First-principles data

We ran r2SCAN meta-GGA on ZrO2 in the polar orthorhombic Pca2_1 structure doped with Sn at 6.25% of cation sites and containing uncompensated O vacancies at 1.56% of O sites (stress-free cell, one SQS of composition Zr30Sn2O63, uniform +P to -P reversal, polar ↔ spacer layers) (remark: the same calculation in r2SCAN+rVV10 missed its lab check; real films switch at far lower fields) and found that its intrinsic E_c from the steepest slope of the path (forward) is 8.2 MV/cm and its E_c (intrinsic, max. path slope, backward) is 6.3 MV/cm.